| compound | symmetry | case | method | remark | surface energy γ [J m-2] |
|---|---|---|---|---|---|
| (112̄0)-oriented Ru₂Co surface | P6̄m2 | t_film = 7.9 Å | r2SCAN+rVV10 | doubtful: it includes the strain energy of another functional's geometry | 3.26 |
| (101̄1)-oriented FeCo₂Ni₂ surface | R3̄m | t_film = 6.4 Å | MEAM (force field) | - | 2.07 |
| (112̄0)-oriented LaPdCuGa surface | R3m | t_film = 8.7 Å | HSE06 | doubtful: it includes the strain energy of another functional's geometry | 1.11 |
| (100)-oriented SrCaSb surface | I4/mmm | t_film = 9.7 Å | PBEsol | - | 0.68 |
| (112̄0)-oriented MgZnGa surface | P6̄m2 | t_film = 13.0 Å | PET-OMat-S (machine-learned potential) | - | 0.67 |
| W2Mo3 | I4/mmm | (110) surface, 6.7 Å film | r2SCAN+SOC | - | 3.32 |
| (100)-oriented CaPt₂GeSi surface | P4/nmm | t_film = 8.5 Å | rev-vdW-DF2 | doubtful: it includes the strain energy of another functional's geometry | 1.07 |
| (110)-oriented RuFeAl₂ surface | Fm3̄m | t_film = 8.3 Å | PBEsol | - | 2.34 |
| Au3Ag6In2 | C2/m | (100) surface, 8.7 Å film | HSE12s | doubtful: it includes the strain energy of another functional's geometry | 0.88 |
| alpha′-Ag3In | Pm-3m | (111) surface, 7.2 Å film | sX-LDA | doubtful: it includes the strain energy of another functional's geometry | 0.72 |
| (101̄0)-oriented Pd₂NiTe₆ surface | P3̄1m | t_film = 6.0 Å | PET-OMat-S (machine-learned potential) | - | 0.48 |
| (001)-oriented K₂MoO₂S₂ surface | C2/c | t_film = 8.2 Å | WC | doubtful: it includes the strain energy of another functional's geometry | 0.15 |